At the DFT-r2SCAN level, an O atom (bonded to 3 In and 1 Ga; 2.92 Å from the defect) at an O vacancy (charge +2; the missing O was bonded to 2 Ga and 1 Zn; nearest metals Ga at 2.3 Å, Zn at 2.6 Å, Ga at 3.0 Å, Ga at 3.4 Å and Zn at 3.4 Å) in glassy InGaZnO4 (remark: not checked against measurements; a learned potential made the glass; without the cell's charged background, about 0.2 eV higher per unit of positive charge; with the core hole its sign may differ) shows an initial-state O 1s core-level shift (CLS) from the mean O binding energy in the defect-free film of 0.17 eV and an O 1s binding energy shift without final-state effects, relative to the same atom in the absence of the defect of 0.25 eV.